Calculated properties

Compound	System	Functional	Remark	E_ads of the molecule (negative = bound) [eV]
amorphous Al2O3 with 7.2 OH per nm²	(dimethylamino)trimethylsilane adsorbed, 1.11 nm² cell	ωB97M-V//r²SCAN+rVV10	not checked against measurements; one patch of a glass that a learned potential made; the slab has a lower form	-1.30
W(110) (clean surface)	tetraisopropoxohafnium adsorbed on a full inhibitor layer of (dimethylamino)trimethylsilane (bound by SiMe3(NMe2) → SiC5H14N* + ½ H2; 2.0 per nm²), slab cell with a surface area of 1.48 nm²	optB88-vdW//r²SCAN+rVV10	not checked against measurements	-1.09
Ru(0001) (clean surface)	(dimethylamino)dimethyl(octyl)silane adsorbed, slab cell with a surface area of 1.57 nm²	rev-vdW-DF2//r²SCAN+rVV10	this method missed its lab check on desorption; crowded by its periodic images	-1.87
Mo(110) (clean surface)	HfCl4 adsorbed on a full inhibitor layer of pyridine (bound by pyridine → C5H4N* + ½ H2; 4.6 per nm²), slab cell with a surface area of 1.54 nm²	optB88-vdW//r²SCAN+rVV10	not checked against measurements	-0.48